Task: estimate the r²SCAN+SOC result for Cd incorporated on the Mg sublattice (Cd_Mg) in tetragonal MgRhZn in I4mm (1 out of 9).
Answer: average DOS within approximately ±0.4 eV of the Fermi level 0.274 states/eV per atom

Q: What does MACE-MPA-0 (machine-learned potential) give for tetragonal Ru₂NiGeSi₂ in P4/mmm?
A: The cell volume per atom is 12.5 Å^3/atom.

Q: What does r²SCAN+D3(BJ)-ATM give for monoclinic Ba₇In₃O₂ in P2/m?
A: The average DOS within approximately ±0.4 eV of the Fermi level is 0.565 states/eV per atom.

Q: What does PBEsol+D3(BJ) give for tetragonal ordered Cs₀.₅Rb₀.₅AgBr₃ in I4̄m2 (remark: doubtful: it includes the strain energy of another functional's geometry)?
A: The enthalpy of mixing ΔH_mix from the I4/m end members RbAgBr₃ and CsAgBr₃ is -3.195 meV/atom.

Q: What does HSE06 give for a (010)-oriented surface of orthorhombic CsOsNO₃ in Pnma (film thickness 10.9 Å)?
A: The γ_surf is 0.10 J/m2.

Task: estimate the HSE06 result for CdHg2S3 in Cc.
Answer: calculated widest band gap in the vicinity of the Fermi level 0.923 eV and calculated electronic gap between occupied and empty levels 0.923 eV

Task: estimate the PBEsol result for a (112̄0)-oriented surface of rhombohedral Sc₂Ag₂C in R3̄m (film thickness 9.7 Å).
Answer: work function 3.12 eV

Task: estimate the HSE06 result for orthorhombic ScTi₇Ni₄ in Imma (middle pair) (remark: doubtful: it includes the strain energy of another functional's geometry).
Answer: energy change ΔE on forming the pair from isolated defects -0.024 eV